{"compound": "Ag1 Cu1 Ga2 O4", "space_group": "P-6m2", "method": "r²SCAN + SOC", "remark": "The undoped crystal's own electrons and holes change the coefficient by 10 μV/K or more up to 10¹⁹ per cm³ at 600 K and up to 10²⁰ at 900 K, and the second set's often at heavier doping and lower temperature too. Those values, of which some even have their sign reversed, hang on the gap, and on giving electrons and holes the same relaxation time. r2SCAN usually makes a gap too narrow. HSE06 gives these bands a gap of 1.64 eV", "S_a (undoped, 300 K) [μV/K]": -500, "S_c (undoped, 300 K) [μV/K]": -1007}
{"compound": "Fe1 P1 S1", "space_group": "P2_1/c", "method": "HSE06 + SOC", "intrinsic Seebeck coefficient at 600 K [μV/K]": 530, "intrinsic Seebeck coefficient at 900 K [μV/K]": 285}
{"compound": "S1 Se1 Sn2", "space_group": "Pmn2_1", "method": "HSE06 + SOC", "S_a (undoped, 600 K) [μV/K]": -5}
{"compound": "Bi2TeI", "space_group": "R-3m", "method": "r²SCAN + SOC", "remark": "The undoped crystal's own electrons and holes change the coefficient by 10 μV/K or more up to 10²⁰ per cm³ at 300 K, up to 10²⁰ at 600 K and up to 10²¹ at 900 K, and the second set's often at heavier doping and lower temperature too. Those values, of which some even have their sign reversed, hang on the overlap, and on giving electrons and holes the same relaxation time. r2SCAN can close a real gap. HSE06 gives these bands no gap", "S_a (undoped, 600 K) [μV/K]": -5, "S_a (undoped, 900 K) [μV/K]": 0, "S_c (undoped, 300 K) [μV/K]": 124, "S_c (undoped, 600 K) [μV/K]": -11, "S_c (undoped, 900 K) [μV/K]": -77}
{"compound": "Bi2 Ca2 S1 Sr2", "space_group": "I4/mmm", "method": "r²SCAN + SOC", "remark": "The undoped crystal's own electrons and holes change the coefficient by 10 μV/K or more up to 10¹⁸ per cm³ at 900 K, and the second set's often at heavier doping and lower temperature too. Those values hang on the gap, and on giving electrons and holes the same relaxation time. r2SCAN usually makes a gap too narrow. HSE06 gives these bands a gap of 0.77 eV", "intrinsic Seebeck coefficient at 900 K [μV/K]": -8}
{"compound": "Ba3 Ca2 N6 Si2", "space_group": "C2/c", "method": "r²SCAN + SOC", "intrinsic Seebeck coefficient along the direction of highest electrical conductivity at 900 K [μV/K]": -674, "undoped Seebeck coefficient along the second-best conducting direction at 900 K [μV/K]": -777, "thermopower S at 900 K (undoped, direction of third-highest electrical conductivity) [μV/K]": -900}
{"compound": "Al4 C4 Hf1", "space_group": "P-3m1", "method": "r²SCAN + SOC", "remark": "The undoped crystal's own electrons and holes change the coefficient by 10 μV/K or more up to 10²¹ per cm³ at 300 K, up to 10²¹ at 600 K and up to 10²¹ at 900 K, and the second set's often at heavier doping and lower temperature too. Those values, of which some even have their sign reversed, hang on the overlap, and on giving electrons and holes the same relaxation time. r2SCAN can close a real gap", "intrinsic Seebeck coefficient at 900 K [μV/K]": -1}
{"compound": "BaSr3Bi2O", "space_group": "I4mm", "method": "HSE06 + SOC", "S_a (undoped, 300 K) [μV/K]": 118, "S_c (undoped, 300 K) [μV/K]": -1030}
{"compound": "nevskite (bismuth monoselenide)", "method": "HSE06 + SOC", "S_c (undoped, 300 K) [μV/K]": 22, "S_c (undoped, 600 K) [μV/K]": -100, "S_c (undoped, 900 K) [μV/K]": -203}
{"compound": "BaSrZnP2", "space_group": "Cmc21", "method": "r²SCAN + SOC", "remark": "The undoped crystal's own electrons and holes change the coefficient by 10 μV/K or more up to 10¹⁸ per cm³ at 900 K, and the second set's often at heavier doping and lower temperature too. Those values hang on the gap, and on giving electrons and holes the same relaxation time. r2SCAN usually makes a gap too narrow. HSE06 gives these bands a gap of 1.28 eV", "S_c (undoped, 900 K) [μV/K]": -26}
{"compound": "Bi1 Li1 Sr1", "space_group": "Pnma", "method": "HSE06 + SOC", "S_a (undoped, 300 K) [μV/K]": 713, "S_a (undoped, 600 K) [μV/K]": 334, "S_a (undoped, 900 K) [μV/K]": 216, "intrinsic b-axis thermopower at room temperature [μV/K]": -473, "intrinsic b-axis thermopower at 600 K [μV/K]": -201, "intrinsic b-axis thermopower at 900 K [μV/K]": -122}
{"compound": "rhombohedral antimony triselenide", "method": "HSE06 + SOC", "intrinsic Seebeck coefficient at 900 K [μV/K]": 1}
{"compound": "indium gallium zinc oxide (ZnInGaO4)", "space_group": "R3m", "method": "r²SCAN + SOC", "intrinsic Seebeck coefficient at 900 K [μV/K]": -822}
{"compound": "O2 Sc2 Se1", "space_group": "P6_3/mmc", "method": "r²SCAN + SOC", "S_a (undoped, 600 K) [μV/K]": 260, "S_c (undoped, 600 K) [μV/K]": -828}
{"compound": "BiTe", "space_group": "P-3m1", "method": "HSE06 + SOC", "intrinsic Seebeck coefficient at 600 K [μV/K]": 5, "intrinsic Seebeck coefficient at 900 K [μV/K]": -34}
{"compound": "TiGeO3", "space_group": "I4/m", "method": "r²SCAN+U + SOC", "S_a (undoped, 900 K) [μV/K]": 434, "S_c (undoped, 900 K) [μV/K]": -946}
{"compound": "Sr2Mg2As3", "space_group": "C2/m", "method": "r²SCAN + SOC", "remark": "The undoped crystal's own electrons and holes change the coefficient by 10 μV/K or more up to 10¹⁸ per cm³ at 600 K and up to 10¹⁹ at 900 K, and the second set's often at heavier doping and lower temperature too. Those values hang on the gap, and on giving electrons and holes the same relaxation time. r2SCAN usually makes a gap too narrow. HSE06 gives these bands a gap of 1.00 eV", "intrinsic Seebeck coefficient along the direction of highest electrical conductivity at room temperature [μV/K]": 338, "undoped Seebeck coefficient along the second-best conducting direction at room temperature [μV/K]": -803}
{"compound": "Ca3Al2P4", "space_group": "C2/c", "method": "HSE06 + SOC", "undoped Seebeck coefficient along the second-best conducting direction at 900 K [μV/K]": 150, "thermopower S at 900 K (undoped, direction of third-highest electrical conductivity) [μV/K]": -145}
{"compound": "BaSr2Te3", "space_group": "P-3m1", "method": "r²SCAN + SOC", "S_c (undoped, 900 K) [μV/K]": -297}
{"compound": "Al1 Au1 S2", "space_group": "P6_3/mmc", "method": "r²SCAN + SOC", "intrinsic Seebeck coefficient at 900 K [μV/K]": -573}
{"compound": "beta-zirconium diiodide", "method": "HSE06 + SOC", "S_c (undoped, 300 K) [μV/K]": 1216}
{"compound": "marcasite iron(II) disulfide", "method": "r²SCAN + SOC", "remark": "The undoped crystal's own electrons and holes change the coefficient by 10 μV/K or more up to 10¹⁸ per cm³ at 900 K, and the second set's often at heavier doping and lower temperature too. Those values hang on the gap, and on giving electrons and holes the same relaxation time. r2SCAN usually makes a gap too narrow. HSE06 gives these bands a gap of 2.23 eV", "S_a (undoped, 600 K) [μV/K]": 29}
{"compound": "YInSe2", "space_group": "R-3m", "method": "HSE06 + SOC", "intrinsic Seebeck coefficient at 600 K [μV/K]": 484, "intrinsic Seebeck coefficient at 900 K [μV/K]": 300}
{"compound": "As1 Sb1 Te3", "space_group": "C2/m", "method": "r²SCAN + SOC", "remark": "The undoped crystal's own electrons and holes change the coefficient by 10 μV/K or more up to 10¹⁸ per cm³ at 300 K, up to 10¹⁹ at 600 K and up to 10²⁰ at 900 K, and the second set's often at heavier doping and lower temperature too. Those values, of which some even have their sign reversed, hang on the gap, and on giving electrons and holes the same relaxation time. r2SCAN usually makes a gap too narrow. HSE06 gives these bands a gap of 0.35 eV", "undoped Seebeck coefficient along the second-best conducting direction at 600 K [μV/K]": 72, "undoped Seebeck coefficient along the second-best conducting direction at 900 K [μV/K]": -45}